Simulation summary

Task: estimate the HSE result for ordered W0.5Mo0.5S1.5Se0.5 (R3m, no. 160).
Answer: calculated band gap 1.43 eV

Task: estimate the SevenNet-0 (machine-learned potential) result for Hf2GeAs3 (P-4m2).
Answer: volume 19.0 Å³ per atom

Q: What does r²SCAN give for Ta5Mo (P-1)?
A: The density of states within about 0.4 eV of the Fermi level is 1.071 states/eV per atom.

Q: What does HSE give for ordered Sr0.5Ca1.5Cu (P4mm, no. 99)?
A: The volume is 31.6 Å³ per atom.

Task: estimate the GGA-PBEsol result for CoPt2Cu (Pmmm, no. 47).
Answer: lattice constant a 2.706 Å, lattice constant b 3.586 Å, lattice constant c 5.410 Å, density 16.22 g/cm³ and mean distance to the nearest neighbour 2.618 Å

Q: What does HISS give for Co3Ni (Pm-3m, no. 221) (pressure: 3 GPa)?
A: The calculated band gap is 0.00 eV.

Task: estimate the GGA-PBEsol result for AgSnGaF6 (P312) (-1% biaxial strain in the (11-20) plane) (remark: without LO-TO splitting).
Answer: highest zone-center phonon 491 cm⁻¹

Task: estimate the PET-OMAD-S (machine-learned potential) result for Ag2Al2Se3Te (C2) (-3% biaxial strain in the (001) plane).
Answer: volume 24.8 Å³ per atom

Q: What does GGA-PBEsol give for TiTa2Cr (P4/mmm, no. 123)?
A: The elastic constant C44 is -10.36 GPa.

Task: estimate the r²SCAN+D3(BJ) result for RbCaCO3F (P-6m2) (remark: doubtful).
Answer: hole mass (harmonic mean over directions) 1.583 m_e

Q: What does r²SCAN+rVV10+SOC give for Sr2RhZn (R3m, no. 160) (remark: doubtful)?
A: The mean Fermi velocity is 4.254 10⁵ m/s.

Task: estimate the rev-vdW-DF2 result for BTeF (P3m1, no. 156).
Answer: volume 19.7 Å³ per atom